First-principles data

| Formula | System | Theory | Remark | Result |
|---|---|---|---|---|
| wz-GaN with a cation-site Sc concentration of 16.7% | (0001) growth plane, -2% biaxial strain, one quasi-random Ga40Sc8N48 simulation cell, free of domain walls | GGA-PBEsol | the same calculation in r2SCAN+rVV10 missed its lab check | substrate-clamped piezoelectric constant d33,f in the out-of-plane direction 2.13 pm/V |
| polar Pca2₁ phase of Hf0.5Zr0.5O2 with 6.25 cat.% Sn | ε_biax = 0%, (111) film, one Hf15Zr15Sn2O64 SQS, monodomain, axes: 1 long, 3 along P (P = 0 in fluorite) | GGA-PBEsol | not checked against measurements | substrate-clamped piezoelectric constant d33,f in the out-of-plane direction -2.39 pm/V |
| polar o-phase of Hf0.5Zr0.5O2 (space group Pca2_1) doped with V at 12.5% of cation sites and charge-balanced by vacancies on 3.12% of cation sites | σ = 0, Zr14Hf13V4O64 SQS (one configuration), monodomain, direction 1 = longest axis, direction 3 = +P defined from the fluorite structure | r²SCAN+rVV10 | not checked against measurements | film piezoelectric modulus d33,f under substrate clamping, along c -11.39 pm/V |
| polar Pca2₁ HfO2 with cation-site fractions of 6.25% Y and 6.25% Ta | ε_biax = +2%, (001) film, one Hf28Y2Ta2O64 SQS, monodomain, axes: 1 long, 3 along P (P = 0 in fluorite) | r²SCAN | not checked against measurements | substrate-clamped piezoelectric constant d33,f in the out-of-plane direction -6.33 pm/V |